First-principles data

Crystal; System; Functional; Remark; Result
solid Sn(C9H15N2Si)Cl3 (C9H15N2Si has SMILES Cc1cccc([N-][Si](C)(C)C)n1); molecular crystal, space group P-1, 4 formula units per primitive cell; r2SCAN-D4//rev-vdW-DF2; the same calculation in rev-vdW-DF2 missed its lab check on differences between like compounds; "E_sub (no ZPE or thermal corrections) 108.9 kJ/mol; sublimation enthalpy at 298 K from the static energy with a −2RT correction 103.9 kJ/mol; van der Waals (D4) contribution to the static-lattice sublimation energy 67.9 kJ/mol"
gas-phase reaction PH2(tBu) → PH2 + tBu; -; a collision-limit estimate on CCSD(T)//PBE0-D3(BJ); not checked against measurements; "maximum possible log10 k∞ at 200 °C, k∞ in s⁻¹ -11.0; maximum possible log10 k∞ at 300 °C, k∞ in s⁻¹ -5.8; maximum possible log10 k∞ at 400 °C, k∞ in s⁻¹ -2.1"